Calculated properties

polar orthorhombic (Pca21) ZrO2 with Mg on 3.12% of the cation sites and compensating vacancies on 1.56% of the O sites ((111) film at +3% biaxial strain, one quasi-random Zr31MgO63 cell, uniform polarization reversal with oxygen crossing the cation planes, through Pbcm) was studied in HSE06 on r2SCAN+rVV10 geometries (remark: the polar phase is strongly distorted), where its calculated E_g (at the transition state) equals 4.97 eV.

Within LC-ωPBE-D3(BJ)/SMD//B3LYP-D4, the aqueous cleavage of the Si-O bond of Si(OH)3-OSiF3 (a cluster model of SiO2) by water (helped by H3PO4) (3 further explicit waters, etchant at 1 mol/L, an alternative to the lowest path found, associative path) (remark: this method missed its lab check) is found to have a ΔG‡ at 25 °C (maximum rise in G from the reactants or any prior minimum) of 82.1 kJ mol⁻¹.

Within r2SCAN+rVV10, hydroxylated monoclinic HfO2 (001) surface with 7.6 bridging OH/nm², after uptake of 0.9 HCl/nm² (1.05 nm² surface cell) (remark: from a provisional projection) is found to have an average ICOHP of the Cl-Hf bonds for added Cl coordinated to 1 Hf of -3.30 eV and an avg. Cl-Hf bond order from ICOBI, added Cl on 1 Hf of 0.50.

polar orthorhombic (Pca21) ZrO2 with La on 6.25% of the cation sites and compensating vacancies on 1.56% of the O sites (ε_biax = +2%, (001) film, one Zr30La2O63 SQS, monodomain, axes: 1 long, 3 along P (P = 0 in fluorite)) was studied in LDA (remark: not checked against measurements), where its elastic constant C44 equals 78 GPa, its elastic constant C55 equals 67 GPa and its elastic constant C66 equals 93 GPa.

YRu2Ge2 (I4/mmm, #139) (r2SCAN-relaxed structure) was studied in r2SCAN with spin–orbit coupling, where its areal ballistic conductance for transport normal to the (001) plane equals 0.607 ×10¹⁵ S/m², its areal ballistic conductance for transport normal to the (100) plane equals 0.435 ×10¹⁵ S/m², its areal ballistic conductance for transport normal to the (110) plane equals 0.423 ×10¹⁵ S/m², its areal ballistic conductance for transport normal to the (101) plane equals 0.472 ×10¹⁵ S/m² and its areal ballistic conductance for transport normal to the (111) plane equals 0.429 ×10¹⁵ S/m².

The reaction Mo(cht)(CO)2* + H2 → MoH(CO)2(cht·H)* on amorphous Al2O3 with 7.2 OH per nm², carrying the product of Mo(cht)(CO)3 → Mo(cht)(CO)2* + CO (1.11 nm² supercell) was studied in optB88-vdW//r2SCAN+rVV10 (remark: not checked against measurements; a higher saddle may lie on the way; one patch of a glass that a learned potential made; the slab has a lower form), where its energy barrier with respect to the adsorbed state equals 1.16 eV and its E_TS − E(separated reactants) equals 1.00 eV.

the 2×1 dimer-reconstructed (100) face of Si0.5Ge0.5, with one H bonded to each dimer atom, once it has adsorbed 1.6 × 10¹⁴ O cm⁻² (1.23 nm² surface cell) was studied in r2SCAN+rVV10 (remark: a rebuilt layer, which a real surface needn't reach; from a provisional projection; one random arrangement of the alloy), where its ICOHP_avg of unbroken back bonds to Ge and Si (pre-modification, surface Si that bonds to 1 added O) equals -5.29 eV and its bond-averaged ICOHP after surface treatment for the surviving backbonds to Ge and Si of a surface Si atom with 1 newly attached O equals -5.53 eV.

Within HSE06 on r2SCAN geometries, an added Al atom in a-GeO2 (Fermi energy at midgap) (remark: not checked against measurements; a learned potential made the glass) is found to have a thermodynamically stable charge state of 1 e.

tetragonal (P42/nmc) HfO2 with Sc on 12.5% of the cation sites and Ta on 12.5% of the cation sites (stress-free, one quasi-random Hf24Sc4Ta4O64 cell) was studied in PBEsol (remark: not checked against measurements; the tetragonal cell is distorted, and is tetragonal only on average), where its calculated E_g (counting any defect levels) equals 3.78 eV.

The reaction Si-O + NH3 → Si-NH2 + H-O of one molecule with one Si-O bond in amorphous organosilicate dielectric (SiCOH) with a CH2 bridge fraction of 0.25 (model composition Si32C16O48H32) (scission of a representative 1.62 Å bond, with 4 O around the attacked silicon and 2 Si subtending 144° at the leaving oxygen) was studied in PBE0-D3(BJ) on r2SCAN+rVV10 geometries (remark: barely checked against measurements; the glass is a bond-switching model; probably about 0.2 eV too low, to judge by coupled cluster on molecules), where its reaction barrier measured from the free molecule and the empty glass equals 1.94 eV and its activation energy E_a from the lowest-energy pre-reaction state at the bond equals 2.05 eV.

the reaction AlI* → Al* + I* on Al-terminated γ-TiAl(110) was studied in rev-vdW-DF2, where its length of the breaking Al-I bond in the transition state equals 3.29 angstrom, its TS imaginary mode frequency with a frozen slab (absolute value) equals 43 cm⁻¹, its q_ads(TS), net Bader charge equals -0.72 e and its ΔE_ZPE‡ for the forward reaction equals -0.02 eV.

Within LDA on r2SCAN+rVV10 geometries, a vacuum-separated ZrO2 (001) slab containing 12 cation planes and constructed from the non-centrosymmetric orthorhombic structure (space group Pca2_1) (polar axis [001], positive face: F⁻ added, negative face: O → F, 1 each per 27 Å²) (remark: not checked against measurements) is found to have a specific surface energy (mean of both faces, relative to the crystal and free HF and H2O at 0 K) of 1.11 J/m2, an excess energy over the bulk monoclinic (P21/c) polymorph and free HF and H2O molecules at 0 K of 194.6 meV per cation, an energy of the parent bulk crystal relative to the bulk monoclinic (P21/c) phase of 40.1 meV per cation and a difference in vacuum energy level, positively poled face minus negatively poled face of -0.68 eV.